Computed values

DFT (r2SCAN) run on AlCrHf (Amm2, no. 38) finished: DOS at E_F with SOC = 0.65 per eV per atom, SOC-corrected cohesive energy = 4.62 eV per atom